orthorhombic BaYbCdP2 [Cmc21, #36]; r²SCAN+rVV10; V_zz(Ba) -5.17 ×10²¹ V/m²; (V_xx − V_yy)/V_zz at the Ba site 0.55; abs(C_Q) for Ba 29.5 MHz; frequency of the uppermost Ba NQR line 15.5 MHz; V_zz(Cd) 7.15 ×10²¹ V/m²; (V_xx − V_yy)/V_zz at the Cd site 0.65
monoclinic NaTlRuCl6 [C2, #5]; r²SCAN+rVV10; V_zz(Na) -0.61 ×10²¹ V/m²; (V_xx − V_yy)/V_zz at the Na site 0.79; abs(C_Q) for Na 1.54 MHz; frequency of the uppermost Na NQR line 0.848 MHz; V_zz(Ru) 19.5 ×10²¹ V/m²; (V_xx − V_yy)/V_zz at the Ru site 0.36
trigonal CsLiUBr6 [P-31c, #163]; r²SCAN+U; V_zz(Cs) -4.76 ×10²¹ V/m²; (V_xx − V_yy)/V_zz at the Cs site 0.00; abs(C_Q) for Cs 0.395 MHz; frequency of the uppermost Cs NQR line 0.085 MHz; V_zz(Li) -0.007 ×10²¹ V/m²; (V_xx − V_yy)/V_zz at the Li site 0.00
Cu4ScTe4 [I-42m]; r²SCAN; V_zz(Sc) -0.60 ×10²¹ V/m²; (V_xx − V_yy)/V_zz at the Sc site 0.00; abs(C_Q) for Sc 3.18 MHz; frequency of the uppermost Sc NQR line 0.682 MHz; V_zz(Te) -7.50 ×10²¹ V/m²; (V_xx − V_yy)/V_zz at the Te site 0.02
tetragonal Ta2Tc [I4/mmm, #139]; r²SCAN; V_zz(Ta) 3.29 ×10²¹ V/m²; (V_xx − V_yy)/V_zz at the Ta site 0.00; abs(C_Q) for Ta 252 MHz; frequency of the uppermost Ta NQR line 54.0 MHz; V_zz(Tc) -0.52 ×10²¹ V/m²; (V_xx − V_yy)/V_zz at the Tc site 0.00
orthorhombic VAlB [Cmcm, #63]; r²SCAN; V_zz(V) -1.73 ×10²¹ V/m²; (V_xx − V_yy)/V_zz at the V site 0.10; abs(C_Q) for V 2.17 MHz; frequency of the uppermost V NQR line 0.465 MHz; V_zz(Al) -0.95 ×10²¹ V/m²; (V_xx − V_yy)/V_zz at the Al site 0.05
hexagonal YCuSn [P63mc, #186]; r²SCAN; V_zz(Sn) 7.59 ×10²¹ V/m²; (V_xx − V_yy)/V_zz at the Sn site 0.00
monoclinic Sc4W2Ga3C3 [C2/c, #15]; r²SCAN; V_zz(W) 12.4 ×10²¹ V/m²; (V_xx − V_yy)/V_zz at the W site 0.60